First-principles data

Formula; Case; Method; Remark; Distance from the attacked Ta to the leaving N [Å]; Distance from the attacked Ta to the molecule's O [Å]; Distance from the molecule's O to the transferred H [Å]; Distance from the leaving N to the transferred H [Å]
amorphous Ta3N5; reaction Ta-N + H2O → Ta-OH + H-N of one molecule with one Ta-N bond, at one 2.09 Å bond picked as typical, with the attacked Ta bonded to 5 N, and the leaving N to 4 Ta at angles of 97°, 99° and 148° to the bond, with the molecule beside it, before it reacts; r2SCAN+rVV10; "a learned potential made the glass; other bonds change too"; 2.13; 2.13; 1.00; 2.35